DFT results

We ran r2SCAN on LiScBe2Ge2 in P63/mmc and found that its atomic volume is 14.4 Å3/atom.
When Mo$_{3}$Re$_{3}$BeSi$_{2}$ in P-62m is calculated with r2SCAN, the calculated density is 12.46 g/cm³, the energy relative to competing phases is 88 meV per atom, the cohesive energy is 6.09 eV atom⁻¹ and the total density of states (TDOS) at E$_{F}$ is 0.57 per eV per atom.
When K$_{2}$Mg(SeO$_{3}$)$_{2}$ in R-3m is calculated with r2SCAN, the ΔH$_{f}$ is -1.72 eV atom⁻¹.
We ran r2SCAN+rVV10 on Re$_{2}$O$_{3}$NF$_{2}$ in Pmmm and found that its minimum principal-axis plasma energy ħω_p,min is 1.83 eV, its planar-surface α$_{s}$ is 44 %, its −ε$_{1}$/ε$_{2}$ at 633 nm is 3.83, its optical reflectivity at a wavelength of 633 nm is 59 %, its visible light transmittance of a film 10 nm thick is 83 % and its polarization contrast in reflectance at 633 nm is 88 points.
We ran PBEsol on RbZr$_{3}$C$_{2}$O$_{2}$ in P6$_{3}$/mmc and found that its ΔH$_{f}$ is -1.74 eV atom⁻¹.
When Tl$_{3}$OBr in P6$_{3}$/mmc is calculated with HSE06, the theoretical direct band gap is 1.84 eV and the theoretical band gap including spin-orbit coupling is 1.64 eV.
We ran r2SCAN on HfAu$_{2}$ in I4/mmm and found that its calculated density is 17.27 g/cm³, its energy relative to competing phases is -45 meV per atom, its cohesive energy is 5.00 eV atom⁻¹ and its total density of states (TDOS) at E$_{F}$ is 0.37 per eV per atom.
We ran G0W0@HSE06 on cubic Mg$_{2}$Sn (start: HSE06) and found that its min. E$_{g}$^dir (G0W0, HSE06 start) is 2.12 eV and its difference between the lowest direct and fundamental band gaps (E$_{dir}$ − E$_{g}$) from G₀W₀ on top of HSE06 is 1.64 eV. Measurements on it find a smallest direct gap of 1.2 eV.